Computed values

Calculations on gaseous NbF4(NEtMe) (name: (ethylmethylamido)tetrafluoroniobium) with ωB97X-D3(BJ) yield a shortest center-to-ligand Nb-F distance of 1.869 Å, a maximum Nb–F distance (central atom to ligand) of 1.888 Å, a Nb–N interatomic distance of 1.897 Å, a narrowest F–Nb–F angle of 86 °, a max. bond angle F-Nb-F of 162 ° and a narrowest F–Nb–N angle of 99 °.